Calculations on Tc3NiP4 in Pm with LDA yield a bulk modulus of 237 GPa.

Calculations on tetrarooseveltite (BiAsO4) with r²SCAN+rVV10 yield a bulk modulus of 149 GPa.

With r²SCAN, we obtain for In2GaP3 in I-4m2 a bulk modulus of 74 GPa.

With r²SCAN, we obtain for Zr4AlGe7 in I-4m2 a bulk modulus of 118 GPa.

Calculations on SnTi2O5 in P21/m with r²SCAN yield a bulk modulus of 44 GPa.

Calculations on langasite-type ZrGa5La3O14 with r²SCAN+rVV10 yield a bulk modulus of 139 GPa.

With r²SCAN+U, we obtain for Ni3LiO4 in Pm-3m a bulk modulus of 197 GPa.

With r²SCAN, we obtain for La3O7P in C2/m a bulk modulus of 77 GPa.

Calculations on TiReB in Cmcm with r²SCAN+rVV10 yield a bulk modulus of 292 GPa.

With r²SCAN+U, we obtain for GaNiO3 in P-1 a bulk modulus of 210 GPa.

With r²SCAN, we obtain for GaMn7N2 in P4/mmm a bulk modulus of 121 GPa.

With r²SCAN, we obtain for AlMnRh2 in Fm-3m a bulk modulus of 198 GPa.

With r²SCAN, we obtain for hexagonal NbB2 a bulk modulus of 297 GPa.

Calculations on Co16Ti7CaGe8 in Fm-3m with r²SCAN yield a bulk modulus of 184 GPa.

Calculations on Nb7BaO9 in P4/mmm with GGA-PBEsol yield a bulk modulus of 218 GPa.

Calculations on Zr15HfO32 in I-42m with r²SCAN yield a bulk modulus of 189 GPa.